Simulation summary

Crystal & Space group & Case & Functional & Remark & Calculated band gap [eV] & expt. \\
\hline
ordered K$_{0.5}$Na$_{0.5}$Pt$_2$Se$_{1.5}$S$_{1.5}$ & Cm & biaxial ε$_∥$ = -1.6%, (001) plane & HSE06@PBE & - & 1.83 & - \\
AgCdVO$_4$ & Pnma & uniaxially strained by -2.4% along [001] & DFT (PBE) & - & 1.83 & - \\
ordered Hf$_{0.75}$Ti$_{0.25}$O$_2$ & P-43m & - & mBJ & - & 4.52 & - \\
NaLaZr$_2$O$_6$ & Fm-3m & - & PBE0@PBE & - & 5.43 & - \\
Cd2ZnS2Se & P3m1 & - & HSE06 hybrid DFT & - & 1.64 & - \\
GeSc$_2$Te$_4$ & Cccm & - & B3LYP & - & 1.43 & - \\
Ge$_2$Bi$_2$SeTe$_4$ & Cm & - & HSE06@PBE & doubtful: the k-points may have missed a band edge, or a crossing of bands & 0.61 & - \\
Fe$_2$Co$_2$PdNi$_3$ & Pmm2 & biaxial ε$_∥$ = +1%, (001) plane & DFT (PBE) & - & 0.00 & - \\
Na$_2$HgO$_2$ & I4/mmm & - & DFT-LDA & - & 1.51 & - \\
ordered W$_{0.5}$Mo$_{0.5}$N & Imm2 & - & DFT (PBEsol) & - & 0.00 & - \\
willemite-II Si3N4 & I-43d & +0.5% biaxial strain in the (111) plane & HSE06@PBE & - & 5.49 & unstrained Si3N4 (amorphous): band gap = 5.0 eV (298 K) \\
RuSe$_2$ & P6$_3$/mmc & - & HSEsol & - & 0.00 & RuSe2 (Pa-3): band gap = 0.9 eV \\
Ti2S3Te & P3m1 & -2% biaxial strain in the (0001) plane & PBE+D3(BJ) & - & 0.00 & - \\
NbMoS$_4$ & P-3m1 & +1.6% biaxial strain parallel to (0001), zero out-of-plane strain & r²SCAN+D3(BJ) & - & 0.00 & - \\
ordered InP$_{0.2}$As$_{0.8}$ & I-4 & - & r²SCAN+D3(BJ)-ATM & - & 0.33 & - \\
Cs$_3$BrI$_2$ & C2/m & under an applied pressure of 1.5 GPa & PBE0@PBE & - & 5.71 & - \\
YLuSi$_2$O$_7$ & C2 & - & PBE0@PBE & - & 7.41 & - \\
In3GaTe4 & P3m1 & - & PBE0 & - & 1.38 & - \\
Sr$_2$LaNbO$_6$ & Pmm2 & biaxial ε$_∥$ = +1.5%, (001) plane & PBE0@PBE & - & 4.74 & - \\
4H-Ge & - & biaxial ε$_∥$ = -3%, (10-10) plane & DFT-LDA & - & 0.00 & - \\
ordered Si$_{0.5}$Ge$_{0.5}$ & Pm & biaxial ε$_∥$ = +1%, (001) plane & HSE06@PBE & - & 0.82 & Si0.5Ge0.5 (alloy, amorphous): optical gap = 1.43 eV (film, hydrogenated a-Si,Ge:H, about 50 at.% Ge, magnetron sputtered, Tauc plot) \\
ordered RuGe$_{0.25}$Si$_{0.75}$ & R3 & biaxial ε$_∥$ = +2%, (0001) plane & DFT (PBEsol) & - & 0.15 & - \\
TaNbCN & P6$_3$mc & biaxial ε$_∥$ = +1.6%, (0001) plane & DFT (PBEsol) & - & 0.00 & - \\
cubic CsPbF$_3$ & Pm-3m & uniaxially strained by -0.5% along [111] & HSE06@PBE & - & 3.28 & - \\